DFT results

BaCaB$_4$C$_4$ (No. 127) by r2SCAN => bulk modulus K 134 GPa
Zr$_2$Ta$_8$Mn$_9$ (No. 139), (001) facet by r2SCAN => γ$_{surf}$ 1.57 J/m^2
CuAl2-type dimanganese boride, double counting: fixed, bands: pbesol, kelvin: 600 by PBEsol+DMFT at 600 K with a fixed double counting => DMFT magnetic-ion character of the band-edge states (lesser of the two edge values, 0 if there is no gap or a broad band defines it) 0.00 %
NaHF2 (R-3m) by r2SCAN => net spin moment 0.00 Bohr magnetons per atom